First-principles data

Crystal & Space group & Case & Theory & Remark & Apparent carrier density from the size of the mean Hall coefficient at 295 K [×10²² cm⁻³] & Hall mobility at 295 K per nm of mean free path [cm²/(V s)] \\
\hline
B$_{13}$C$_{2}$ & R$\bar{3}$m & r2SCAN-relaxed structure & HSE06 + Boltzmann transport with a constant mean free path & the same calculation in r2SCAN missed its lab check & 4.92 & 0.674 \\